Simulation summary

antiperovskite Mn3NiN (Pm-3m, #221) was studied in r2SCAN, by a search for non-collinear orders, where its net moment with spins free to turn equals 0.00 μB per formula unit.
Within r2SCAN, by a search for non-collinear orders, RuO(OH) (Pmn21, #31) is found to have a net moment with spins free to turn of 1.00 μB per formula unit.
Within r2SCAN, by a search for non-collinear orders, TiRu2O6 (P21/c) is found to have a net moment with spins free to turn of 0.00 μB per formula unit.